Computed values

GGA-PBEsol predicts that Nb₂TiTaC₄ (P3m1, no. 156) (remark: doubtful) has a density of states within about 0.2 eV of the Fermi level of 0.453 states/eV per atom.
LDA gives InIrF₆ (R3̄, no. 148) an electron effective mass of 0.59 m_e.
r²SCAN+D3(BJ) gives Zr₃Se₅Te (R3, no. 146) (-3% isotropic strain within the (0001) plane) a volume of 25.4 Å³/atom.
r²SCAN predicts that Fe5Ni6Ge (C2/m) has a mean distance from the Ge site to its 12 nearest neighbours of 2.529 Å.
GGA-PBEsol predicts that TaNiCo₄ (F4̄3m, no. 216) has a formation energy of -0.11 eV/atom.
r²SCAN predicts that La₈AsP₃Sb₄ (I4/mmm, no. 139) has a computed band gap of 0.00 eV.
r²SCAN predicts that CaMnO₂ (P4/mmm, no. 123) (++−− spin pattern) has a magnetic moment of 0.00 μB/atom.
r²SCAN gives Ti₂CN (P3̄m1, no. 164) (100% unlike-species pairs, P3̄m1 ordering) a density of states within about 0.4 eV of the Fermi level of 0.372 states/eV per atom and an energy relative to the P-3m1 order with 33% unlike pairs of 8.673 meV/atom.
HSE predicts that SrPbSn₂O₆ (P4₂/mcm, no. 132) has a formation energy of -1.86 eV/atom.
GGA-PBEsol gives Rh₂NiSe₆ (C2/m, no. 12) a mean distance from the Ni site to its 6 nearest neighbours of 2.414 Å.
GGA-PBEsol predicts that CoPd (R3̄m, no. 166) (pressure: 6 GPa) has a volume of 12.4 Å³/atom.
r²SCAN predicts that TiW₂Ga₃ (Cmmm, no. 65) has a density of 11.33 g/cm³, a mean distance to the nearest neighbour of 2.676 Å, a lattice constant a of 4.337 Å, a lattice constant b of 10.03 Å, a lattice constant c of 4.212 Å and a mean distance from the W site to its 12 nearest neighbours of 2.813 Å.
In experiments on unstrained Cu3AsSe4 (I-42m), the band gap is 0.88 eV (298 K). vdW-DF3-opt2 gives Cu₃AsSe₄ (Pmn2₁, no. 31) (using the Cu₃AsS₄ cell parameters) a computed band gap of 0.00 eV.
r²SCAN predicts that Ni₃HgAlGa (Pmmm, no. 47) (-1% isotropic strain within the (001) plane) has a volume of 12.9 Å³/atom.
DD-PBE0 gives GaAlPAs (P3m1, no. 156) (-1.5% isotropic strain within the (0001) plane) a computed smallest direct gap of 1.861 eV.
GGA-PBEsol predicts that ScInSe2O8 (P-3m1) has an electron effective mass of 0.60 m_e.
SevenNet-0 (machine-learned potential) gives Ba₂InSnP (P2₁/m, no. 11) a bulk modulus of 27 GPa.
HSE predicts that RuW₃Ni₂Cu₂Al₈ (Fmmm, no. 69) has a bulk modulus of 166 GPa.
revTPSS predicts that ZrNbSiGe (Pmmm, no. 47) (+1% isotropic strain within the (100) plane) has a density of states within about 0.2 eV of the Fermi level of 0.570 states/eV per atom and a mean Fermi velocity of 5.301 10⁵ m/s.
r²SCAN predicts that HfZrMo₄O₁₆ (Pm, no. 6) (-0.8% isotropic strain within the (001) plane) has a volume of 17.8 Å³/atom.
HSE gives La₄Au₃Li (Pmm2, no. 25) a computed band gap of 0.00 eV.
As measured, AgBiS2 (phase not stated) has a formation enthalpy of -118.6 kJ/mol (298 K, EMF). RPA@r²SCAN gives AgBiS₂ (P4mm, no. 99) a formation energy of -0.30 eV/atom.
r²SCAN predicts that HfTiTa2Si8 (P2) (+6.75% shear strain between [001] and [010]) has a density of states within about 0.4 eV of the Fermi level of 0.254 states/eV per atom, an energy relative to the unstrained cell of 21.71 meV/atom and a shear stress of 7.026 GPa.
GW (G0W0@PBE) predicts that SrCa₂Tl₄O₉ (R32, no. 155) has a computed smallest direct gap of 0.926 eV.
GGA-PBEsol gives In₅N₂Sb₃ (Imm2, no. 44) a density of states within about 0.2 eV of the Fermi level of 0.272 states/eV per atom.
PBEsol+SOC predicts that BaPbUCoO6 (I-4m2) has a largest spin moment on one atom of 0.801 μB and a largest orbital moment on one atom, in size of 0.642 μB.
PET-OMat-S (machine-learned potential) predicts that Au₃Cu₄Si (P4/mmm, no. 123) (pressure: 3 GPa) has a volume of 14.1 Å³/atom.
LDA predicts that Ca₂PtRhSi₂ (P2₁/m, no. 11) has a computed band gap of 0.00 eV.
PBEsol+DMFT gives AgTlMnTe₂ (F222, no. 22) a largest lasting moment of a d shell in the paramagnet of 4.783 μB and a largest instantaneous moment of a d shell of 4.807 μB.
r²SCAN predicts that MnCd₂ (P4/mmm, no. 123) (remark: not the ground state) has a lowest optical phonon at the zone centre (negative if imaginary) of 43.57 cm⁻¹.
Experiment gives unstrained Hf5Ge3 (D8_8, P63/mcm) a = 7.941, c = 5.542 Å. r²SCAN predicts that Hf5Ge3 (P63/mcm) (-0.5% biaxial strain in the (0001) plane) has a lattice constant a of 7.903 Å, a lattice constant c of 5.536 Å, a density of 12.31 g/cm³, a mean distance to the nearest neighbour of 2.721 Å, a shortest distance from Ge to its first shell of neighbours of 2.705 Å and a longest distance from Ge to its first shell of neighbours of 3.273 Å.
HISS predicts that C6H8N2O2Se (P21/c) (on the lattice of C6H8N2O2S) has a computed band gap of 4.13 eV.